DFT results

Crystal, System, Method, Remark, Result
adsorbate-free Si(001)-(2x1), "band of the bend of SiH bonded to Ge and two Si (2 modes per cell) at the reacting site after the step SiH3CH3(g) → SiH2CH3* + H* (at the two atoms of one dimer (bare Si and bare Ge)), lateral cell size 2.4 nm²", PBEsol, not checked against measurements; the product may have lower forms, "infrared intensity (per cell, field normal to the surface) 0.2 km/mol"
"otherwise H-covered Ge(001)-2×1, with its top layer of Si", "band of the bend of SiH bonded to two Ge (the higher in wavenumber of 2 such; one mode per cell) at the reacting site after the step Cl* + H* → HCl(g) (with both atoms from the first of two neighbouring top atoms that aren't dimerised (SiH-Cl and SiH-H); each site atom also has an outer H), 2.6 nm² cell", PBEsol, not checked against measurements; the product may have lower forms, "infrared intensity (per cell, field normal to the surface) 0.0 km/mol"
low-cristobalite SiO₂(101) (OCH₃ coverage: 4.9 nm⁻²), "band of the antisymmetric C-H stretch of CH3 bonded to O (16 modes per cell), lateral cell size 1.6 nm²", PBEsol, not checked against measurements, "infrared intensity (per cell, field normal to the surface) 60 km/mol"
β-Si3N4(0001) with 6.0 NH2 and 6.0 NH per nm², "band of the antisymmetric N-H stretch of weakly hydrogen-bonded NH2 bonded to Si (3 modes per cell) at the reacting site before the step N-H* + HfCp(NMe2)3 → N-Hf(C5H5)(NMe2)2* + HNMe2, 1.5 nm² cell", PBEsol, "not checked against measurements; rough, from few k-points", "infrared intensity (per cell, summed over both in-plane directions) 110 km/mol"
hydroxylated (0001) face of La₂O₃ in the hexagonal phase with an areal density of 10.0 OH per nm², "band of the O-H stretch of hydrogen-bonded OH bonded to two La (one mode per cell), lateral cell size 1.2 nm²", PBEsol, "not checked against measurements; one of several forms of this termination; rough, from few k-points", "infrared intensity (per cell, summed over both in-plane directions) 420 km/mol"
"aminated monoclinic HfO2(001), with 3.8 bridging NH2 and 3.8 bridging OH per nm²", "band of the antisymmetric N-H stretch of NH2 bonded to two Hf (4 modes per cell), 1.1 nm² cell", PBEsol, not checked against measurements, "infrared intensity (per cell, field normal to the surface) 7.6 km/mol"
clean Si0.25Ge0.75(001)-2×1, "band of the antisymmetric Ge-H stretch of GeH3 bonded to Si (one mode per cell) at the reacting site after the step GeH4(g) → GeH3* + H* (at the two atoms of one dimer (bare Si and bare Si)), lateral cell size 2.5 nm²", PBEsol, not checked against measurements; the product may have lower forms, "infrared intensity (per cell, field normal to the surface) 0.4 km/mol"
"TiN(111), with a full layer of O in the places of the next N", "band of the symmetric Ti-O stretch of O bonded to three Ti (mixed with the motion of the slab's own bonds; the 2nd highest in wavenumber of 3 such; 11 modes per cell), lateral cell size 0.9 nm²", r2SCAN+rVV10, not checked against measurements; an idealized termination, "infrared intensity (per cell, field normal to the surface) 0.0 km/mol"
H-saturated Si₀.₅Ge₀.₅(100)-(2×1) with one H per dimerized surface atom, "band of the antisymmetric C-H stretch of CH3 bonded to Si (6 modes per cell) at the reacting site after the step Si-H* + SiMe3(NMe2) → Si-SiMe3* + HNMe2, lateral cell size 1.2 nm²", r2SCAN+rVV10, "not checked against measurements; this method's intensities are noisy on Si and Ge, and weak ones by twofold or more; one random arrangement of the alloy; the product may have lower forms", "infrared intensity (per cell, field normal to the surface) 16 km/mol"
AlN(101̄0) with NH₂ and H coadsorbed one per site on all first-layer Al and N atoms respectively, "band of the Al-N stretch of NH2 bonded to Al (mixed with the motion of the slab's own bonds; the lower in wavenumber of 2 such; 2 modes per cell) at the reacting site before the step N-H* + MoO2Cl2 → N-MoO2Cl* + HCl, lateral cell size 0.9 nm²", PBEsol, "not checked against measurements; rough, from few k-points", "infrared intensity (per cell, summed over both in-plane directions) 2.4 km/mol"
OH-terminated α-Al₂O₃(0001) with 15.3 bridging OH nm⁻², "band of the symmetric C-H stretch of CH3 bonded to C (2 modes per cell) at the reacting site after the step O-H* + Hf(MeCp)2Me(OMe) → O-Hf(MeCp)2(OMe)* + CH4, lateral cell size 1.4 nm²", PBEsol, not checked against measurements; the product may have lower forms, "infrared intensity (per cell, field normal to the surface) 2.0 km/mol"